According to rev-vdW-DF2, a 2D sheet of ReSeTe in No. 2 (2 layers) has a hole mass (harmonic mean over directions) of 0.869 m_e.

At the EV93 level, the (112̄0) face of KNaTeBr₆ in No. 149 (7.3 Å film) shows a calculated band gap of 2.28 eV.

According to PBEsol, C replacing As (C_As) (site 1 of 4) in Ga₃AlAs₄ in No. 156 (1 in 16) has a substitution energy of 2.75 eV.

At the HSE06 level, the (100) face of Fe₆Ga₂Al in No. 12 (5.9 Å film) shows a calculated band gap of 0.00 eV.

At the HSEsol level, a neutral Y vacancy in LaYAgZn in P4mm (32-atom cell) shows a density of states within about 0.4 eV of the Fermi level of 0.703 states/eV per atom.

According to r2SCAN, CuAg₄ in No. 71 has a density of states within about 0.4 eV of the Fermi level of 0.262 states/eV per atom.

At the PBEsol level, Co₅Ni₃Ag₂ in No. 156 shows a lattice constant a of 2.560 Å and a lattice constant c of 20.78 Å.

According to PBEsol+DMFT, the (001) surface of V2Pt in Fmmm (5.9 Å film) has a calculated band gap of 0.00 eV.

At the HSE06 level, a neutral Pt monovacancy (V_Pt) (4-fold site) in Sr₂RhPt₃Si₄ in No. 115 (30-atom cell, from the pure elements) (remark: doubtful: it includes the strain energy of another functional's geometry) shows a formation energy of 3.06 eV.

According to r2SCAN, the (112̄0) face of layered LiRhO₂ (4.6 Å film) has an electron affinity of 4.42 eV.

At the BEEF-vdW level, Ag replacing Zn (Ag_Zn) in HgZnSe₂ in No. 115 (1 in 8) shows a substitution energy of 1.68 eV.

According to r2SCAN, CaGaI3 in C2/m has a calculated smallest direct gap of 3.360 eV.

At the PBEsol level, Sc3NiC4 in Immm shows a volume of 10.9 Å³ per atom.

According to r2SCAN, B₅N₄P in No. 82 has a volume of 7.0 Å³ per atom.

According to r2SCAN+rVV10, the (112̄0) face of RbCoBiCl₆ in No. 149 (6.7 Å film) has a net magnetic moment of 0.33 μB per atom.

At the PBEsol level, Au₅Sn₄ in No. 87 shows a density of states within about 0.2 eV of the Fermi level of 0.420 states/eV per atom.

At the HSE06 level, As substituting for P (next to 3 Ti and 3 V) in TiV3C2P2 in P3m1 (1 in 8) shows a substitution energy of 0.66 eV.

At the r2SCAN level, the (100) surface of SnSi4C in Imm2 (3.6 Å film) shows an ionization potential of 5.12 eV.

At the HSE06 level, Pd3PtIn4 in Im-3m shows a formation energy of -0.69 eV per atom.

At the PBEsol+DMFT level, a neutral Mg-on-In antisite defect (Mg_In) (site 2 of 2) in MgIn₂VO₆ in No. 146 (40-atom cell) shows a largest lasting moment of a d shell in the paramagnet of 0.996 μB and a largest instantaneous moment of a d shell of 1.556 μB.

According to LDA, a neutral Al-on-Sb antisite defect (Al_Sb) in Ga₂Al₂P₃Sb in No. 156 (32-atom cell) has a largest spin moment on one atom of 0.000 μB.

According to MEAM (force field), MnFeCo₂₀Ni₂ in No. 38 has a volume of 11.1 Å³ per atom.

According to r2SCAN+rVV10, the (0001) face of NiGeO₃ in No. 148 (4.5 Å film) has a surface energy of 1.17 J/m².

According to r2SCAN, Ti₄Rh₄As₃P in No. 215 has a formation energy of -1.03 eV per atom.

At the r2SCAN level, the (110) surface of Fe3RhCo2 in P4/mmm (8.1 Å film) shows a work function of 4.87 eV.

According to r2SCAN+rVV10, La4O in Pm-3m (remark: doubtful: it includes the strain energy of another functional's geometry) has a formation energy of -1.26 eV per atom.

At the LDA level, the (110) face of ZnSnBi₂ in No. 122 (9.1 Å film) shows an ionization potential of 4.47 eV.

According to BEEF-vdW, a neutral interstitial H atom (Hᵢ) in TaW₃N₄ in No. 25 (32-atom cell) has a density of states within about 0.4 eV of the Fermi level of 0.417 states/eV per atom.

At the PBEsol level, the (100) surface of WCo2Ni in I-4m2 (3.5 Å film) shows a surface energy of 3.23 J/m².

According to HSE06, the (001) surface of LaAlGe2 in Cmcm (11.8 Å film) has a calculated band gap of 0.00 eV.

At the PBEsol level, In replacing Sr (In_Sr) in double perovskite Sr₂AlTaO₆ in No. 225 (1 in 8) shows a substitution energy of 5.87 eV.

At the r2SCAN level, a neutral Pd monovacancy (V_Pd) (next to 3 Lu and 6 Sn) in LuPdSn in No. 157 (27-atom cell, from the pure elements) shows a formation energy of 1.96 eV.